W3GaAl3Ge2 in C2 / r²SCAN / lattice constant a 4.829 Å / lattice constant b 8.356 Å / lattice constant c 6.673 Å